Relaxed structures from a DFT study of N2O adsorbed on Ir(111) precovered with 2.5 Me-amd per nm²

They can include metastable forms and reference structures, such as a clean host or a free molecule. Learned potentials proposed many of the starting structures, and made any amorphous part.

A slab (C16H36Ir150N10O), relaxed in rev-vdW-DF2 with the first 100 atoms held:
213
Lattice="13.643 0 0 -6.8215 11.8152 0 0 0 30" pbc="T T F"
Ir 1.364 0.788 6
Ir 4.093 0.788 6
Ir 6.821 0.788 6
Ir 9.55 0.788 6
Ir 12.279 0.788 6
Ir 0 3.151 6
Ir 2.729 3.151 6
Ir 5.457 3.151 6
Ir 8.186 3.151 6
Ir 10.914 3.151 6
Ir -1.364 5.514 6
Ir 1.364 5.514 6
Ir 4.093 5.514 6
Ir 6.822 5.514 6
Ir 9.55 5.514 6
Ir -2.729 7.877 6
Ir 0 7.877 6
Ir 2.729 7.877 6
Ir 5.457 7.877 6
Ir 8.186 7.877 6
Ir -4.093 10.24 6
Ir -1.364 10.24 6
Ir 1.364 10.24 6
Ir 4.093 10.24 6
Ir 6.822 10.24 6
Ir 0 0 8.228
Ir 2.729 0 8.228
Ir 5.457 0 8.228
Ir 8.186 0 8.228
Ir 10.914 0 8.228
Ir -1.364 2.363 8.228
Ir 1.364 2.363 8.228
Ir 4.093 2.363 8.228
Ir 6.822 2.363 8.228
Ir 9.55 2.363 8.228
Ir -2.729 4.726 8.228
Ir 0 4.726 8.228
Ir 2.729 4.726 8.228
Ir 5.457 4.726 8.228
Ir 8.186 4.726 8.228
Ir -4.093 7.089 8.228
Ir -1.364 7.089 8.228
Ir 1.364 7.089 8.228
Ir 4.093 7.089 8.228
Ir 6.821 7.089 8.228
Ir -5.457 9.452 8.228
Ir -2.729 9.452 8.228
Ir 0 9.452 8.228
Ir 2.729 9.452 8.228
Ir 5.457 9.452 8.228
Ir 0 1.575 10.456
Ir 2.729 1.575 10.456
Ir 5.457 1.575 10.456
Ir 8.186 1.575 10.456
Ir 10.914 1.575 10.456
Ir -1.364 3.938 10.456
Ir 1.364 3.938 10.456
Ir 4.093 3.938 10.456
Ir 6.822 3.938 10.456
Ir 9.55 3.938 10.456
Ir -2.729 6.301 10.456
Ir 0 6.301 10.456
Ir 2.729 6.301 10.456
Ir 5.457 6.301 10.456
Ir 8.186 6.301 10.456
Ir -4.093 8.665 10.456
Ir -1.364 8.665 10.456
Ir 1.364 8.665 10.456
Ir 4.093 8.665 10.456
Ir 6.821 8.665 10.456
Ir -5.457 11.027 10.456
Ir -2.729 11.027 10.456
Ir 0 11.027 10.456
Ir 2.729 11.027 10.456
Ir 5.457 11.027 10.456
Ir 1.364 0.788 12.684
Ir 4.093 0.788 12.684
Ir 6.821 0.788 12.684
Ir 9.55 0.788 12.684
Ir 12.279 0.788 12.684
Ir 0 3.151 12.684
Ir 2.729 3.151 12.684
Ir 5.457 3.151 12.684
Ir 8.186 3.151 12.684
Ir 10.914 3.151 12.684
Ir -1.364 5.514 12.684
Ir 1.364 5.514 12.684
Ir 4.093 5.514 12.684
Ir 6.822 5.514 12.684
Ir 9.55 5.514 12.684
Ir -2.729 7.877 12.684
Ir 0 7.877 12.684
Ir 2.729 7.877 12.684
Ir 5.457 7.877 12.684
Ir 8.186 7.877 12.684
Ir -4.093 10.24 12.684
Ir -1.364 10.24 12.684
Ir 1.364 10.24 12.684
Ir 4.093 10.24 12.684
Ir 6.822 10.24 12.684
Ir 10.916 0.003 14.904
Ir 9.564 2.349 14.911
Ir 1.363 2.383 14.91
Ir 4.094 2.364 14.875
Ir 6.83 2.382 14.91
Ir 12.269 2.352 14.909
Ir -2.723 4.725 14.871
Ir 0.023 4.725 14.931
Ir 2.727 4.733 14.904
Ir 5.477 4.722 14.911
Ir 8.185 4.727 14.902
Ir -1.351 7.091 14.928
Ir 1.371 7.07 14.938
Ir 4.081 7.078 14.911
Ir 6.837 7.08 14.91
Ir 9.543 7.081 14.907
Ir 2.722 9.446 14.88
Ir -5.454 9.453 14.88
Ir -2.715 9.466 14.944
Ir -0.019 9.461 14.948
Ir 5.455 9.47 14.908
Ir -4.077 11.808 14.91
Ir -1.361 11.814 14.905
Ir 1.347 11.807 14.911
Ir 6.808 11.81 14.907
Ir 0.031 1.577 17.047
Ir 5.453 1.609 17.046
Ir 4.112 3.917 17.046
Ir 9.574 3.927 17.047
Ir 2.712 11.012 17.047
Ir 2.738 1.587 17.057
Ir 8.189 1.579 17.06
Ir -1.386 3.937 17.053
Ir -2.765 6.259 17.052
Ir 5.441 6.325 17.052
Ir -1.387 8.634 17.143
Ir -4.123 8.673 17.054
Ir 1.399 8.688 17.058
Ir 4.089 8.676 17.058
Ir 6.822 8.667 17.056
Ir -5.462 11.025 17.053
Ir 10.919 1.572 17.192
Ir 1.374 3.937 17.184
Ir 6.817 3.951 17.195
Ir -0.054 6.317 17.174
Ir 2.734 6.299 17.186
Ir 8.169 6.306 17.2
Ir -2.732 11.049 17.192
Ir -0.005 11.041 17.191
Ir 5.463 11.037 17.205
N 11.016 1.421 19.248
N 1.505 4.067 19.223
N 6.904 4.122 19.249
N 2.706 6.082 19.227
N 8.155 6.103 19.246
N -0.221 6.514 19.166
O -1.42 8.441 19.194
N -2.532 11.109 19.236
N -0.185 11.096 19.236
N 5.35 11.198 19.259
H 0.124 2.501 19.372
H 5.415 2.666 19.438
H 10.366 3.402 19.421
H 3.433 8.033 19.398
H 8.968 8.02 19.43
H 6.651 9.57 19.429
H -4.611 10.912 19.372
H 1.892 10.858 19.366
N -0.768 7.393 19.804
C 11.518 0.363 19.896
C 2.151 5.046 19.867
C 7.622 5.056 19.886
C -1.359 11.104 19.881
C 10.414 2.493 20.04
C 0.799 3.072 20.028
C 6.216 3.11 20.049
C 8.886 7.1 20.029
C 3.281 7.152 20.04
C -3.749 11.036 20.043
C 1.028 10.956 20.041
C 5.968 10.148 20.068
H 9.378 2.242 20.338
H 6.896 2.286 20.341
H -3.725 6.773 20.253
H 4.271 6.869 20.448
H 1.496 2.347 20.489
H 5.219 9.439 20.468
H 2.904 0.151 20.617
H 8.027 0.029 20.675
H 0.989 10.053 20.677
H -3.726 10.175 20.735
H 0.185 3.549 20.811
H 11.009 2.73 20.938
H 2.607 7.446 20.863
H 6.553 10.566 20.905
H 5.752 3.542 20.952
H 8.363 7.351 20.966
C 11.332 0.26 21.395
C 7.863 4.918 21.375
C 2.261 4.979 21.373
C -1.359 11.07 21.39
H 8.87 5.269 21.633
H 10.412 0.762 21.712
H 2.239 3.943 21.727
H 7.778 3.875 21.695
H 3.195 5.433 21.721
H -1.369 10.019 21.728
H 4.445 11.028 21.709
H 1.422 5.52 21.843
H -2.237 11.57 21.808
H -0.469 11.55 21.807
H 12.172 0.721 21.941
H 7.143 5.512 21.962

A slab (C16H36Ir150N10O), relaxed in rev-vdW-DF2 with the first 100 atoms held:
213
Lattice="13.643 0 0 -6.8215 11.8152 0 0 0 30" pbc="T T F"
Ir 1.364 0.788 6
Ir 4.093 0.788 6
Ir 6.821 0.788 6
Ir 9.55 0.788 6
Ir 12.279 0.788 6
Ir 0 3.151 6
Ir 2.729 3.151 6
Ir 5.457 3.151 6
Ir 8.186 3.151 6
Ir 10.914 3.151 6
Ir -1.364 5.514 6
Ir 1.364 5.514 6
Ir 4.093 5.514 6
Ir 6.822 5.514 6
Ir 9.55 5.514 6
Ir -2.729 7.877 6
Ir 0 7.877 6
Ir 2.729 7.877 6
Ir 5.457 7.877 6
Ir 8.186 7.877 6
Ir -4.093 10.24 6
Ir -1.364 10.24 6
Ir 1.364 10.24 6
Ir 4.093 10.24 6
Ir 6.822 10.24 6
Ir 0 0 8.228
Ir 2.729 0 8.228
Ir 5.457 0 8.228
Ir 8.186 0 8.228
Ir 10.914 0 8.228
Ir -1.364 2.363 8.228
Ir 1.364 2.363 8.228
Ir 4.093 2.363 8.228
Ir 6.822 2.363 8.228
Ir 9.55 2.363 8.228
Ir -2.729 4.726 8.228
Ir 0 4.726 8.228
Ir 2.729 4.726 8.228
Ir 5.457 4.726 8.228
Ir 8.186 4.726 8.228
Ir -4.093 7.089 8.228
Ir -1.364 7.089 8.228
Ir 1.364 7.089 8.228
Ir 4.093 7.089 8.228
Ir 6.821 7.089 8.228
Ir -5.457 9.452 8.228
Ir -2.729 9.452 8.228
Ir 0 9.452 8.228
Ir 2.729 9.452 8.228
Ir 5.457 9.452 8.228
Ir 0 1.575 10.456
Ir 2.729 1.575 10.456
Ir 5.457 1.575 10.456
Ir 8.186 1.575 10.456
Ir 10.914 1.575 10.456
Ir -1.364 3.938 10.456
Ir 1.364 3.938 10.456
Ir 4.093 3.938 10.456
Ir 6.822 3.938 10.456
Ir 9.55 3.938 10.456
Ir -2.729 6.301 10.456
Ir 0 6.301 10.456
Ir 2.729 6.301 10.456
Ir 5.457 6.301 10.456
Ir 8.186 6.301 10.456
Ir -4.093 8.665 10.456
Ir -1.364 8.665 10.456
Ir 1.364 8.665 10.456
Ir 4.093 8.665 10.456
Ir 6.821 8.665 10.456
Ir -5.457 11.027 10.456
Ir -2.729 11.027 10.456
Ir 0 11.027 10.456
Ir 2.729 11.027 10.456
Ir 5.457 11.027 10.456
Ir 1.364 0.788 12.684
Ir 4.093 0.788 12.684
Ir 6.821 0.788 12.684
Ir 9.55 0.788 12.684
Ir 12.279 0.788 12.684
Ir 0 3.151 12.684
Ir 2.729 3.151 12.684
Ir 5.457 3.151 12.684
Ir 8.186 3.151 12.684
Ir 10.914 3.151 12.684
Ir -1.364 5.514 12.684
Ir 1.364 5.514 12.684
Ir 4.093 5.514 12.684
Ir 6.822 5.514 12.684
Ir 9.55 5.514 12.684
Ir -2.729 7.877 12.684
Ir 0 7.877 12.684
Ir 2.729 7.877 12.684
Ir 5.457 7.877 12.684
Ir 8.186 7.877 12.684
Ir -4.093 10.24 12.684
Ir -1.364 10.24 12.684
Ir 1.364 10.24 12.684
Ir 4.093 10.24 12.684
Ir 6.822 10.24 12.684
Ir 2.728 -0.001 14.908
Ir -1.357 2.379 14.907
Ir 1.363 2.384 14.913
Ir 4.096 2.364 14.879
Ir 6.825 2.382 14.914
Ir 9.554 2.359 14.88
Ir -2.709 4.717 14.909
Ir 0.001 4.735 14.935
Ir 2.708 4.723 14.913
Ir 5.475 4.72 14.909
Ir 8.188 4.729 14.903
Ir -1.354 7.088 14.928
Ir 1.361 7.082 14.899
Ir 4.091 7.105 14.91
Ir 6.841 7.079 14.907
Ir 9.542 7.078 14.909
Ir -0.017 9.447 14.908
Ir 5.438 9.441 14.908
Ir -5.454 9.472 14.905
Ir -2.72 9.467 14.937
Ir 2.726 9.451 14.906
Ir -6.805 11.809 14.909
Ir -1.376 11.808 14.913
Ir 1.377 11.804 14.915
Ir 4.08 11.805 14.904
Ir 9.562 3.911 17.047
Ir 5.425 6.307 17.045
Ir -4.104 8.638 17.045
Ir 1.36 8.678 17.044
Ir 6.818 8.663 17.046
Ir 5.473 11.048 17.045
Ir -0.002 1.544 17.052
Ir 2.742 1.611 17.05
Ir 5.45 1.584 17.06
Ir 8.187 1.582 17.06
Ir 10.912 1.576 17.06
Ir 4.093 3.94 17.055
Ir -2.765 6.282 17.055
Ir 2.736 6.308 17.063
Ir -1.366 8.671 17.145
Ir 0.01 11.047 17.06
Ir -1.367 3.918 17.185
Ir 1.36 3.926 17.192
Ir 6.816 3.948 17.207
Ir 8.172 6.306 17.193
Ir -0.011 6.356 17.171
Ir 4.095 8.675 17.193
Ir -5.458 11.019 17.187
Ir -2.741 11.045 17.198
Ir 2.735 11.04 17.202
N -1.183 3.888 19.229
N 1.159 3.874 19.234
N 8.11 6.169 19.244
N -0.074 6.629 19.162
O -1.393 8.476 19.198
N 3.983 8.811 19.242
N -5.279 11.008 19.238
N -2.94 11.124 19.243
N 6.94 4.14 19.26
N 2.848 10.859 19.252
H 9.07 1.034 19.447
H 5.587 2.566 19.45
H 3.205 3.502 19.42
H 10.401 3.578 19.417
H 5.336 7.227 19.432
H 8.719 8.164 19.407
H 6.349 10.476 19.416
H -0.863 10.962 19.429
N -0.668 7.481 19.799
C -0.012 3.991 19.872
C 7.611 5.112 19.893
C 3.317 9.777 19.886
C -4.115 11.167 19.881
C 2.379 3.886 20.035
C 11.238 3.955 20.025
C 8.718 7.25 20.022
C 4.562 7.727 20.034
C 7.135 10.945 20.028
C -1.724 11.246 20.049
C 9.115 0.125 20.066
C 6.317 3.099 20.074
H -0.047 0.14 20.303
H 2.645 4.915 20.347
H -2.64 4.999 20.308
H -3.871 7.036 20.279
H 3.804 6.965 20.296
H 5.252 0.472 20.386
H 7.055 2.354 20.426
H 1.265 11.715 20.403
H 9.749 0.341 20.943
H 2.291 3.243 20.928
H 11.303 3.333 20.934
H 5.783 3.521 20.944
H 8.147 7.465 20.941
H 7.262 10.336 20.939
H -1.741 10.568 20.916
H 5.038 8.103 20.956
C -0.019 4.244 21.362
C 7.825 4.997 21.388
C 3.067 9.626 21.371
C -4.124 11.426 21.372
H -0.868 4.879 21.635
H 2.934 8.57 21.631
H 1.76 0.08 21.686
H 3.518 0.281 21.652
H 7.907 3.947 21.689
H 0.889 4.769 21.67
H 8.746 5.506 21.691
H 2.157 10.156 21.669
H -0.089 3.305 21.938
H -3.999 10.492 21.945
H 6.99 5.443 21.955
H 3.903 10.022 21.972

A slab (C16H36Ir150N10O), relaxed in rev-vdW-DF2 with the first 100 atoms held:
213
Lattice="13.643 0 0 -6.8215 11.8152 0 0 0 30" pbc="T T F"
Ir 1.364 0.788 6
Ir 4.093 0.788 6
Ir 6.821 0.788 6
Ir 9.55 0.788 6
Ir 12.279 0.788 6
Ir 0 3.151 6
Ir 2.729 3.151 6
Ir 5.457 3.151 6
Ir 8.186 3.151 6
Ir 10.914 3.151 6
Ir -1.364 5.514 6
Ir 1.364 5.514 6
Ir 4.093 5.514 6
Ir 6.822 5.514 6
Ir 9.55 5.514 6
Ir -2.729 7.877 6
Ir 0 7.877 6
Ir 2.729 7.877 6
Ir 5.457 7.877 6
Ir 8.186 7.877 6
Ir -4.093 10.24 6
Ir -1.364 10.24 6
Ir 1.364 10.24 6
Ir 4.093 10.24 6
Ir 6.822 10.24 6
Ir 0 0 8.228
Ir 2.729 0 8.228
Ir 5.457 0 8.228
Ir 8.186 0 8.228
Ir 10.914 0 8.228
Ir -1.364 2.363 8.228
Ir 1.364 2.363 8.228
Ir 4.093 2.363 8.228
Ir 6.822 2.363 8.228
Ir 9.55 2.363 8.228
Ir -2.729 4.726 8.228
Ir 0 4.726 8.228
Ir 2.729 4.726 8.228
Ir 5.457 4.726 8.228
Ir 8.186 4.726 8.228
Ir -4.093 7.089 8.228
Ir -1.364 7.089 8.228
Ir 1.364 7.089 8.228
Ir 4.093 7.089 8.228
Ir 6.821 7.089 8.228
Ir -5.457 9.452 8.228
Ir -2.729 9.452 8.228
Ir 0 9.452 8.228
Ir 2.729 9.452 8.228
Ir 5.457 9.452 8.228
Ir 0 1.575 10.456
Ir 2.729 1.575 10.456
Ir 5.457 1.575 10.456
Ir 8.186 1.575 10.456
Ir 10.914 1.575 10.456
Ir -1.364 3.938 10.456
Ir 1.364 3.938 10.456
Ir 4.093 3.938 10.456
Ir 6.822 3.938 10.456
Ir 9.55 3.938 10.456
Ir -2.729 6.301 10.456
Ir 0 6.301 10.456
Ir 2.729 6.301 10.456
Ir 5.457 6.301 10.456
Ir 8.186 6.301 10.456
Ir -4.093 8.665 10.456
Ir -1.364 8.665 10.456
Ir 1.364 8.665 10.456
Ir 4.093 8.665 10.456
Ir 6.821 8.665 10.456
Ir -5.457 11.027 10.456
Ir -2.729 11.027 10.456
Ir 0 11.027 10.456
Ir 2.729 11.027 10.456
Ir 5.457 11.027 10.456
Ir 1.364 0.788 12.684
Ir 4.093 0.788 12.684
Ir 6.821 0.788 12.684
Ir 9.55 0.788 12.684
Ir 12.279 0.788 12.684
Ir 0 3.151 12.684
Ir 2.729 3.151 12.684
Ir 5.457 3.151 12.684
Ir 8.186 3.151 12.684
Ir 10.914 3.151 12.684
Ir -1.364 5.514 12.684
Ir 1.364 5.514 12.684
Ir 4.093 5.514 12.684
Ir 6.822 5.514 12.684
Ir 9.55 5.514 12.684
Ir -2.729 7.877 12.684
Ir 0 7.877 12.684
Ir 2.729 7.877 12.684
Ir 5.457 7.877 12.684
Ir 8.186 7.877 12.684
Ir -4.093 10.24 12.684
Ir -1.364 10.24 12.684
Ir 1.364 10.24 12.684
Ir 4.093 10.24 12.684
Ir 6.822 10.24 12.684
Ir 0 0.002 14.877
Ir 2.733 0.018 14.91
Ir 10.911 0.02 14.909
Ir 1.379 2.358 14.909
Ir 4.091 2.362 14.903
Ir 6.823 2.36 14.878
Ir 9.552 2.36 14.906
Ir 12.262 2.369 14.942
Ir -0.003 4.739 14.929
Ir 2.743 4.717 14.91
Ir 5.447 4.715 14.912
Ir 8.2 4.716 14.909
Ir 10.91 4.702 14.945
Ir -4.091 7.102 14.909
Ir -1.355 7.082 14.895
Ir 1.353 7.103 14.934
Ir 4.092 7.087 14.882
Ir 6.822 7.104 14.906
Ir -5.455 9.449 14.911
Ir -2.744 9.444 14.908
Ir 0 9.448 14.909
Ir 2.714 9.443 14.911
Ir 5.471 9.446 14.904
Ir -1.353 11.802 14.909
Ir 1.351 11.796 14.909
Ir 5.483 1.567 17.047
Ir 1.378 3.941 17.05
Ir -2.751 6.322 17.049
Ir 8.163 6.271 17.044
Ir -1.393 8.661 17.044
Ir 4.1 8.66 17.049
Ir 5.466 11.027 17.048
Ir 0.007 1.556 17.054
Ir 8.151 1.559 17.052
Ir 6.821 3.92 17.061
Ir -1.335 3.953 17.144
Ir 2.747 6.301 17.054
Ir 5.453 6.306 17.062
Ir -2.73 11.023 17.055
Ir 2.758 11.033 17.054
Ir -5.464 11.055 17.05
Ir 2.722 1.579 17.195
Ir 10.909 1.571 17.191
Ir 4.091 3.934 17.204
Ir 9.531 3.926 17.185
Ir -0.012 6.294 17.185
Ir -4.107 8.655 17.191
Ir 1.383 8.68 17.191
Ir 6.824 8.662 17.205
Ir 0.001 11.021 17.193
N 2.799 1.734 19.247
N 10.746 1.702 19.229
N 9.595 3.746 19.227
O -1.133 4.031 19.194
N -0.251 6.125 19.171
N -4.265 8.632 19.245
N 1.34 8.875 19.24
N 0.063 10.841 19.244
N 4.019 3.736 19.254
N 7.037 8.669 19.26
H 12.038 0.065 19.385
H 1.389 0.197 19.401
H 6.109 0.958 19.43
H 4.827 5.653 19.422
H 8.899 5.713 19.369
H 2.829 7.418 19.401
H -2.213 8.995 19.409
H 4.997 9.084 19.443
N -0.684 5.178 19.804
C 3.472 2.694 19.893
C 10.134 2.704 19.871
C 8.211 8.561 19.894
C 0.63 9.808 19.883
C 6.216 0.05 20.043
C 2.112 0.719 20.045
C 11.388 0.667 20.037
C 9.1 4.859 20.034
C -3.026 8.575 20.022
C 4.663 4.771 20.059
C 2.113 7.934 20.056
C 5.821 8.714 20.071
H -2.736 7.538 20.273
H -1.623 11.549 20.344
H 5.657 4.447 20.424
H 5.531 7.713 20.442
H -4.007 11.771 20.432
H 8.149 4.61 20.541
H 1.467 7.166 20.509
H 3.823 11.793 20.484
H 12.017 1.104 20.831
H 9.847 5.176 20.783
H 2.686 8.461 20.839
H 6.798 0.316 20.942
H 1.553 1.167 20.884
H 4.037 5.076 20.915
H -3.096 9.174 20.946
H 5.928 9.4 20.93
C 3.628 2.6 21.396
C 10.063 2.667 21.379
C 8.216 8.323 21.39
C 0.456 9.683 21.381
H 3.582 1.56 21.734
H 4.592 3.014 21.714
H 9.176 3.191 21.749
H 9.09 7.734 21.689
H 7.32 7.775 21.702
H 0.48 8.631 21.683
H -0.504 10.104 21.699
H 10.025 1.638 21.751
H 10.953 3.156 21.81
H 2.833 3.161 21.915
H 1.253 10.212 21.931
H 8.241 9.271 21.953

A slab (C16H36Ir150N10O), relaxed in rev-vdW-DF2 with the first 100 atoms held:
213
Lattice="13.643 0 0 -6.8215 11.8152 0 0 0 30" pbc="T T F"
Ir 1.364 0.788 6
Ir 4.093 0.788 6
Ir 6.821 0.788 6
Ir 9.55 0.788 6
Ir 12.279 0.788 6
Ir 0 3.151 6
Ir 2.729 3.151 6
Ir 5.457 3.151 6
Ir 8.186 3.151 6
Ir 10.914 3.151 6
Ir -1.364 5.514 6
Ir 1.364 5.514 6
Ir 4.093 5.514 6
Ir 6.822 5.514 6
Ir 9.55 5.514 6
Ir -2.729 7.877 6
Ir 0 7.877 6
Ir 2.729 7.877 6
Ir 5.457 7.877 6
Ir 8.186 7.877 6
Ir -4.093 10.24 6
Ir -1.364 10.24 6
Ir 1.364 10.24 6
Ir 4.093 10.24 6
Ir 6.822 10.24 6
Ir 0 0 8.228
Ir 2.729 0 8.228
Ir 5.457 0 8.228
Ir 8.186 0 8.228
Ir 10.914 0 8.228
Ir -1.364 2.363 8.228
Ir 1.364 2.363 8.228
Ir 4.093 2.363 8.228
Ir 6.822 2.363 8.228
Ir 9.55 2.363 8.228
Ir -2.729 4.726 8.228
Ir 0 4.726 8.228
Ir 2.729 4.726 8.228
Ir 5.457 4.726 8.228
Ir 8.186 4.726 8.228
Ir -4.093 7.089 8.228
Ir -1.364 7.089 8.228
Ir 1.364 7.089 8.228
Ir 4.093 7.089 8.228
Ir 6.821 7.089 8.228
Ir -5.457 9.452 8.228
Ir -2.729 9.452 8.228
Ir 0 9.452 8.228
Ir 2.729 9.452 8.228
Ir 5.457 9.452 8.228
Ir 0 1.575 10.456
Ir 2.729 1.575 10.456
Ir 5.457 1.575 10.456
Ir 8.186 1.575 10.456
Ir 10.914 1.575 10.456
Ir -1.364 3.938 10.456
Ir 1.364 3.938 10.456
Ir 4.093 3.938 10.456
Ir 6.822 3.938 10.456
Ir 9.55 3.938 10.456
Ir -2.729 6.301 10.456
Ir 0 6.301 10.456
Ir 2.729 6.301 10.456
Ir 5.457 6.301 10.456
Ir 8.186 6.301 10.456
Ir -4.093 8.665 10.456
Ir -1.364 8.665 10.456
Ir 1.364 8.665 10.456
Ir 4.093 8.665 10.456
Ir 6.821 8.665 10.456
Ir -5.457 11.027 10.456
Ir -2.729 11.027 10.456
Ir 0 11.027 10.456
Ir 2.729 11.027 10.456
Ir 5.457 11.027 10.456
Ir 1.364 0.788 12.684
Ir 4.093 0.788 12.684
Ir 6.821 0.788 12.684
Ir 9.55 0.788 12.684
Ir 12.279 0.788 12.684
Ir 0 3.151 12.684
Ir 2.729 3.151 12.684
Ir 5.457 3.151 12.684
Ir 8.186 3.151 12.684
Ir 10.914 3.151 12.684
Ir -1.364 5.514 12.684
Ir 1.364 5.514 12.684
Ir 4.093 5.514 12.684
Ir 6.822 5.514 12.684
Ir 9.55 5.514 12.684
Ir -2.729 7.877 12.684
Ir 0 7.877 12.684
Ir 2.729 7.877 12.684
Ir 5.457 7.877 12.684
Ir 8.186 7.877 12.684
Ir -4.093 10.24 12.684
Ir -1.364 10.24 12.684
Ir 1.364 10.24 12.684
Ir 4.093 10.24 12.684
Ir 6.822 10.24 12.684
Ir -0.002 0.019 14.91
Ir 5.439 0.005 14.937
Ir -1.343 2.355 14.909
Ir 1.365 2.363 14.908
Ir 4.095 2.364 14.895
Ir 6.81 2.357 14.89
Ir 9.553 2.383 14.909
Ir 0.02 4.716 14.909
Ir 2.727 4.704 14.939
Ir 5.439 4.715 14.903
Ir 8.189 4.727 14.909
Ir 10.904 4.718 14.909
Ir -1.366 7.111 14.907
Ir 1.369 7.084 14.879
Ir 4.094 7.1 14.915
Ir 6.835 7.075 14.915
Ir 9.54 7.08 14.907
Ir -0.017 9.448 14.914
Ir 5.436 9.437 14.912
Ir -2.725 9.456 14.909
Ir 2.729 9.454 14.907
Ir 8.184 9.452 14.875
Ir -4.08 11.807 14.91
Ir 1.372 11.809 14.91
Ir 4.074 11.804 14.915
Ir 2.721 1.548 17.035
Ir 10.906 1.575 17.049
Ir 6.835 3.95 17.04
Ir -1.376 3.959 17.049
Ir 1.349 8.632 17.049
Ir -4.126 8.66 17.05
Ir 8.19 1.587 17.055
Ir -2.697 6.321 17.052
Ir 0.002 6.303 17.052
Ir 2.731 6.308 17.06
Ir 5.459 6.297 17.062
Ir 6.825 8.673 17.058
Ir -5.47 11.002 17.057
Ir 0.02 11.045 17.051
Ir 5.479 11.028 17.054
Ir -0.012 1.578 17.195
Ir 5.475 1.581 17.179
Ir 1.344 3.939 17.191
Ir 4.125 3.925 17.212
Ir 9.565 3.959 17.192
Ir 8.202 6.305 17.197
Ir -1.353 8.671 17.2
Ir 4.087 8.674 17.205
Ir -2.732 11.01 17.19
Ir 2.73 11.024 17.189
N 5.205 2.288 19.116
N 4.516 3.359 19.113
N 0.076 1.729 19.244
N 1.253 3.756 19.242
N 9.559 4.156 19.241
N -2.755 10.795 19.232
N 2.691 10.812 19.238
N 8.415 6.199 19.251
N 3.896 8.801 19.257
N -1.421 8.871 19.252
H 12.256 0.247 19.436
H 3.022 0.789 19.39
H 8.583 0.871 19.414
H 10.404 2.253 19.413
H 1.886 5.734 19.431
H 5.126 7.116 19.432
H 0.117 7.473 19.436
H 7.263 7.936 19.422
C 0.76 2.69 19.882
C 9.099 5.238 19.881
C 3.18 9.745 19.882
C -2.166 9.787 19.884
C 13.055 0.7 20.043
C 10.3 3.166 20.018
C 7.958 7.346 20.035
C -3.577 11.721 20.008
C 1.877 11.762 19.998
O 5.655 1.729 20.148
C 1.828 4.829 20.055
C 4.454 7.714 20.063
C -0.691 7.889 20.052
H 11.325 3.516 20.25
H 0.852 11.381 20.168
H 8.797 8.019 20.301
H -4.549 11.257 20.267
H -6.718 11.7 20.326
H 2.853 4.579 20.379
H -1.341 7.045 20.355
H 3.671 7.029 20.431
H 3.762 0.257 20.912
H 1.195 5.058 20.93
H 7.429 7.031 20.949
H 5.034 8.098 20.919
H -0.234 8.343 20.948
H 9.161 0.209 20.965
H 12.594 1.121 20.953
H 9.777 2.901 20.952
C 1.003 2.561 21.37
C 9.396 5.375 21.36
C 2.888 9.603 21.361
C -2.371 9.681 21.38
H 1.982 2.981 21.63
H 10.406 5.013 21.583
H -3.406 9.935 21.641
H 1.857 9.912 21.577
H 0.995 1.511 21.679
H 9.335 6.415 21.691
H 3.008 8.572 21.701
H -2.172 8.669 21.745
H -1.715 10.383 21.921
H 0.239 3.094 21.961
H 8.688 4.782 21.962
H 3.556 10.24 21.964
